Computed values

PBEsol gives a hexagonal CuIr(11-20) slab (P-6m2) (6.6 Å thin film) a mean nearest-neighbor separation of 2.533 Å, a height difference between the highest and lowest nuclei in the film of 5.066 Å and a shortest interatomic contact of 2.519 Å.
PBEsol predicts that the (001) surface of tetragonal WSi2 (I4/mmm) (3.9 Å film) has a mean nearest-neighbor separation of 2.520 Å, a height difference between the highest and lowest nuclei in the film of 2.488 Å and a shortest interatomic contact of 2.488 Å.